| formula | system | method | remark | isotropic ¹H hyperfine coupling [MHz] | principal ¹H hyperfine value (smallest in size) [MHz] | principal ¹H hyperfine value (middle in size) [MHz] | principal ¹H hyperfine value (largest in size) [MHz] |
|---|---|---|---|---|---|---|---|
| InGaZnO4 in the amorphous phase | H atom (neighbours Zn at 1.65 Å (which has 3 O), In at 2.02 Å (5 O); nearest O at 2.51 and 2.53 Å; H at 1.91 Å) with the most spin in its sphere at an O vacancy holding two H (charge +1; as two H on metals; the missing O was bonded to 3 In and 1 Zn; nearest metals Zn at 1.7 Å, In at 2.3 Å, In at 2.3 Å, In at 2.5 Å and Zn at 3.0 Å) | HSE06 on r2SCAN geometries | a learned potential made the glass; the structure isn't a minimum in HSE06; this form is never the stable one in HSE06 | 677 | 674 | 676 | 681 |